Simulation summary

With HSE06 ΔSCF on r2SCAN+rVV10 geometries, we obtain for an Ir atom (in a molecule with no bond to the surface; bonded to 6 O) of intact adsorbed Ir(acac)3 on hydroxylated α-Al2O3(0001), with 15.3 bridging OH per nm² (coverage 0.73 per nm²) (remark: not checked against measurements; less sure for a transition metal in a compound) a core-level Ir 4f7/2 binding-energy shift (relative to Ir bonded to 6 O in gaseous Ir(acac)3) of -0.44 eV.